Within r²SCAN, Be [P63/mmc] (in tension along [10-10], other stresses relaxed) is found to have a bond length d of the most stretched Be–Be pair at a tensile strain of 12.5% of 2.479 Å, a bond length d of the most stretched Be–Be pair at a tensile strain of 15% of 2.522 Å, a bond length d of the most stretched Be–Be pair at a tensile strain of 17.5% of 2.565 Å, a bond length d of the most stretched Be–Be pair at a tensile strain of 20% of 2.607 Å, a bond length d of the most stretched Be–Be pair at a tensile strain of 22.5% of 2.650 Å and a bond length d of the most stretched Be–Be pair at a tensile strain of 25% of 2.693 Å.